HSE06+SOC predicts that indium arsenide/In<sub>x</sub>Ga<sub>1−x</sub>As (x = 0.375) grown on In<sub>0.81</sub>Al<sub>0.19</sub>As(001) has an E<sub>c</sub>(In<sub>0.375</sub>Ga<sub>0.625</sub>As) - E<sub>c</sub>(InAs) of 0.109 eV, an E<sub>v</sub>(InAs) - E<sub>v</sub>(In<sub>0.375</sub>Ga<sub>0.625</sub>As) of -0.0930 eV, a calculated bandgap of InAs of 0.313 eV and a calculated bandgap of In<sub>0.375</sub>Ga<sub>0.625</sub>As of 0.329 eV.

r2SCAN+rVV10 predicts that F-43m AlP(110) on P63/mmc MoS2(0001) has an ideal work of separation of 0.249 J/m², a shortest interatomic distance across the interface of 3.30 Å and an interfacial dipole shift of -0.0639 eV.

r2SCAN+rVV10 gives Pm-3m TmMg(100) on Fm-3m LaP(100) (remark: this method failed a lab check: work of separation) an ideal work of separation of 1.74 J/m².

r2SCAN gives Y4Al2O (space group I4/mmm) a shear elastic modulus of 41 GPa and an E-modulus of 104 GPa.